First-principles data

| Crystal | Symmetry | Theory | Remark | Result |
|---|---|---|---|---|
| Pb2GaI5 | P3m1 | rev-vdW-DF2 | - | crystallographic density Dx 5.66 g/cc |
| olivine-type LiCoPO4 | - | r²SCAN+U | - | E_f -2.28 eV atom⁻¹ |
| RaBa3Nb2O9 | P63/m | HSE | - | calculated direct band gap 5.16 eV |
| Ir5Zn2GeB2 | Pmmm | r²SCAN | - | atomic volume 12.6 Å3/atom |
| AlSiS3 | P-31m | r²SCAN+D4 | - | magnetic moment per atom 0.00 μB/atom |
| Na2LiPr3Cl12 | P3 | r²SCAN+rVV10 | 4f moments left out | magnetic moment per atom 0.00 μB/atom |
| NaCuS | Pnma | r²SCAN+rVV10 | - | atomic volume 21.7 Å3/atom |
| SrCaLaH7 | P3m1 | r²SCAN | - | atomic volume 13.4 Å3/atom |
| Ti2O2N | P-3m1 | r²SCAN+rVV10 | - | crystallographic density Dx 4.50 g/cc; energy above the lowest-energy combination of other phases 142 meV/atom; E_coh per atom 6.76 eV atom⁻¹; Fermi-level density of states 0.45 per eV per atom |
| SrMgHg2 | Fm-3m | r²SCAN, for the best-conducting or the mean polarisation | - | lowest plasmon energy for the electric field along the most conductive direction or averaged over directions 7.21 eV |
| InGeBr3 | R3c | r²SCAN+rVV10 | - | E_f -0.61 eV atom⁻¹ |
| TlZr3Se4 | P-6m2 | GGA-PBEsol | - | magnetic moment per atom 0.00 μB/atom |
| Li4SrP2 | R-3m | r²SCAN+rVV10 | - | magnetic moment per atom 0.00 μB/atom |
| gamma-MoTe2 | - | r²SCAN+rVV10, from the Fermi surface | - | direction-averaged plasma frequency 1.04 eV |
| Sr2Cu3O5 | Immm | rev-vdW-DF2 | - | E_f -1.59 eV atom⁻¹ |
| Pb3CdTe4 | Pm-3m | r²SCAN+rVV10 | - | E_f -0.44 eV atom⁻¹ |